DFT results

r2SCAN on HSE06 geometries gives Sn substituting for Si paired with C substituting for Si in α-quartz SiO2 (charge +1, spin 1/2, about C1 symmetry, nucleus: Sn with 4 O at 1.88 to 1.99 Å, part of the defect, 3.41 Å from the atom with the most spin) (remark: the isotropic part lacks core polarization) a Fermi contact term of the ¹¹⁹Sn hyperfine interaction of -2.41 MHz and an A_dip(¹¹⁹Sn) (A∥ = A_iso + 2A_dip) of -0.66 MHz. scalar-relativistic LDA gives the argon–iron neutral-atom pair in isolation (lowest state identified, spin-unrestricted SCF) (remark: unlike r2SCAN's) a difference between the numbers of majority- and minority-spin electrons at 1.8 Å of 2. r2SCAN + Landauer transport predicts that substitutional Si on Al sites at the Σ3 (112)[1-10] STGB in CsCl-structured RuAl (with 4.59 solute atoms per square nanometre) (remark: this method missed its lab check on pure metals' clean boundaries; the solute hardly binds there; the solute's site lies off the boundary plane; may not be converged) has a solute-induced increase in specific grain boundary resistance of 0.071 fΩ m², a resistance-area product of 0.726 fΩ m², a mean electron reflectance of 49.8 % and a G/A (Landauer) of 0.6860 ×10¹⁵ S/m². r2SCAN predicts that a Zn atom (bonded to 4 O; 3.32 Å from the defect) at an O vacancy holding one H (charge +1; as H on metal; the missing O was bonded to 2 In and 2 Zn; nearest metals Zn at 1.8 Å, Zn at 1.9 Å, In at 2.2 Å, In at 2.6 Å and Ga at 3.4 Å) in amorphous In-Ga-Zn oxide (In:Ga:Zn = 2:1:2) (remark: such values missed their lab check; a learned potential made the glass) has an electric quadrupole interaction constant C_Q(⁶⁷Zn) of 10.8 MHz and an electric field gradient asymmetry parameter of 0.07. B2GP-PLYP-D3(BJ)//ωB97X-D3(BJ) predicts that the gas-phase dissociative electron attachment e⁻ + W(O)Me2 → W(O)Me + CH3⁻ (remark: not checked against measurements; a ground state's spin is unsure) has a reaction threshold energy from thermochemistry at 0 K of 3.33 eV. transition-state theory on ωB97M(2)//PBE0-D3(BJ) predicts that the gas-phase reaction ZrEt4 + NH3 → ZrEt3(NH2) + C2H6 (remark: not checked against measurements; the barrier from the reactants' complex may be much higher) has a log10 of the effective first-order rate constant in s⁻¹ for 100 Pa of coreactant at 200 °C of -1.1, a log10 of the effective first-order rate constant in s⁻¹ for 100 Pa of coreactant at 300 °C of -0.7 and a log10 of the effective first-order rate constant in s⁻¹ for 100 Pa of coreactant at 400 °C of -0.3. B2GP-PLYP-D3(BJ)//ωB97X-D3(BJ) gives the gas-phase dissociative ionization e⁻ + InCl3(NMe3) → InCl2(NMe3)⁺ + Cl + 2 e⁻ (remark: not checked against measurements) a reaction threshold energy from thermochemistry at 0 K of 10.74 eV. rev-vdW-DF2 predicts that an ordered monolayer of the thiol C6H6S (R-SH → RS* + ½ H2, R = phenyl) on clean Cu(100) (molecular coverage 4.51 nm⁻², 2 per periodic cell) (remark: not checked against measurements; without the metal adatoms that real thiolates bind) has a per-molecule reaction energy ΔEr (from the uncoated surface and gaseous reactant, ΔEr < 0 favorable) of -1.75 eV and a reaction energy per unit area relative to the uncoated surface and gas-phase molecules (negative = favorable) of -7.9 eV/nm². harmonic transition-state theory on RPBE//rev-vdW-DF2 predicts that the reaction CNH2* → CNH* + H* on Ir(111) has a log10 k_fwd (s⁻¹) at 200 °C of -2.4, a log10 k_fwd (s⁻¹) at 300 °C of 0.1, a log10 k_fwd (s⁻¹) at 400 °C of 1.9 and a log10 of the reverse rate coefficient in s⁻¹ per surface site at 300 °C, for unit coverages of the reacting species of 0.8. scalar-relativistic Hartree-Fock predicts that the rubidium–lanthanum neutral-atom pair in isolation (lowest electronic state obtained, classical binary collision, repulsive part of the potential only, energy in the centre-of-mass frame) (remark: not checked against measurements) has a diffusion cross section at 100 eV of 6.16 Å², a diffusion cross section at 300 eV of 3.66 Å², a diffusion cross section at 1000 eV of 1.90 Å² and a diffusion cross section at 3000 eV of 1.00 Å². ωB97M-V//ωB97X-D3(BJ) predicts that gaseous InMe(NiPr2)⁻ (anion of: (diisopropylamido)(methyl)indium) has a spin multiplicity of the ground state of 1. r2SCAN gives an O atom (bonded to 1 In, 1 Ga and 1 Zn; 3.82 Å from the defect) at interstitial H (charge +1; as a hydroxyl; nearest metals Zn at 2.4 Å, In at 2.6 Å, Ga at 2.6 Å, In at 2.8 Å and In at 2.9 Å) in a-InGaZnO4 (cooling rate 270 K/ps) (remark: such values missed their lab check; a learned potential made the glass) an electric quadrupole coupling constant C_Q of the O-17 nucleus of -5.23 MHz and an electric field gradient asymmetry parameter of 0.86.